Calculations on the reaction CoCp2 → C10H9Co* + H* (by C-H scission; CoCp2 = bis(cyclopentadienyl)cobalt) at a full inhibitor layer of aniline (bound by aniline → C6H6N* + ½ H2; 1.9 per nm²), less one molecule per cell, on clean Ru(0001) surface (slab cell with a surface area of 1.57 nm²) with r2SCAN+rVV10 yield a length of the reacting C–H bond in the transition-state structure of 1.45 Å, a length of the reacting H–Ru bond in the transition-state structure of 1.67 Å and a length of the reacting C–Ru bond in the transition-state structure of 2.07 Å. With r2SCAN+rVV10, we obtain for the reaction Hf(NEtMe)4 → C12H31HfN4* + H* (by C-H scission; Hf(NEtMe)4 = tetrakis(ethylmethylamido)hafnium) at a full inhibitor layer of aniline (bound by aniline → C6H6N* + ½ H2; 2.7 per nm²), less one molecule per cell, on bare W(110) (1.48 nm² cell) (remark: an unconfirmed saddle) a length of the reacting C–H bond in the transition-state structure of 1.54 Å, a length of the reacting H–W bond in the transition-state structure of 1.82 Å and a length of the reacting C–W bond in the transition-state structure of 2.56 Å.